Simulation summary

At the r2SCAN meta-GGA level, migration of the vanadium interstitial in rutile germanium(IV) oxide (path: the lowest for long-range travel along one line, charge +2) (remark: the supercell may bias an open shell's anisotropy; not checked against measurements) shows a biaxial strain sensitivity of the activation energy for migration, (001) plane, tension positive of -36 meV/%, a lowest (signed) strain coefficient of the migration energy among orientations, under uniaxial tension along [100] of -66 meV/% and a maximum strain derivative of the migration barrier over orientations, uniaxial stress along [100] (tensile strain positive) of 47 meV/%.
At the HSE06 hybrid DFT level, migration of the copper interstitial in cubic calcium difluoride (path: the lowest for long-range travel, charge +2) (remark: a rival form or path lies close; the supercell may bias an open shell's anisotropy; not checked against measurements) shows a strain derivative of the migration barrier for biaxial strain in the (001) plane (tensile positive), minimum over orientations of -132 meV/%, a highest slope of migration energy vs. tensile biaxial strain in the (001) plane among hop orientations of -26 meV/%, a lowest (signed) strain coefficient of the migration energy among orientations, under uniaxial tension along [110] of -60 meV/% and a maximum strain derivative of the migration barrier over orientations, uniaxial stress along [110] (tensile strain positive) of 30 meV/%.